Calculated properties

AM05 predicts that BaCu3O4 (Cmmm, No. 65) has a D(E) averaged from about 0.2 eV below to about 0.2 eV above EF of 0.373 states/eV per atom and a highest spin magnetic moment among all atomic sites of 0.000 μB.
MS-PBEl gives Ga5PAs4 (R-3m) (on the lattice of In5PAs4) a D(E) averaged from about 0.2 eV below to about 0.2 eV above EF of 0.514 states/eV per atom.